## NaLaSe2 in R-3m, neutral La vacancy
r²SCAN+rVV10 results
ΔM_tot per vacancy: 1 Bohr magnetons

## CdBiSb in P1, neutral Cd vacancy
r²SCAN+rVV10 results
ΔM_tot per vacancy: 0.00 Bohr magnetons

## lutetium tungsten oxide Lu₂WO₆ in No. 13, neutral missing W atom (VW)
r²SCAN results
ΔM_tot per vacancy: 0.00 Bohr magnetons

## tantalum monoxide (TaO) in No. 221, neutral missing O atom (VO)
r²SCAN results
ΔM_tot per vacancy: 0.00 Bohr magnetons

## neodymium zinc arsenide NdZn₃As₃ in No. 40, neutral missing Zn atom (VZn)
r²SCAN results
remark: 4f moments left out
ΔM_tot per vacancy: 0.00 Bohr magnetons

## Pb₄Ti₃TeO₁₃ in No. 160, neutral missing O atom (VO)
r²SCANh results
ΔM_tot per vacancy: 0.00 Bohr magnetons

## lithium silver gallium telluride LiAgGa₂Te₄ in No. 82, neutral missing Ag atom (VAg)
r²SCAN+rVV10 results
ΔM_tot per vacancy: 0.00 Bohr magnetons

## CaV2O6 in C2/m, neutral O vacancy
r²SCAN results
ΔM_tot per vacancy: 2 Bohr magnetons

## strontium phosphide SrP in No. 189, neutral missing Sr atom (VSr)
r²SCAN results
ΔM_tot per vacancy: 0.81 Bohr magnetons

## barium cobalt tungsten oxide Ba₂CoWO₆ in No. 225, neutral missing O atom (VO)
r²SCAN results
ΔM_tot per vacancy: 0.02 Bohr magnetons

## calcium platinum silicide Ca₂Pt₂Si in No. 15, neutral missing Pt atom (VPt)
r²SCAN results
ΔM_tot per vacancy: 0.00 Bohr magnetons

## LaCu4Ag in Cmmm, neutral Cu vacancy
r²SCAN results
ΔM_tot per vacancy: 0.00 Bohr magnetons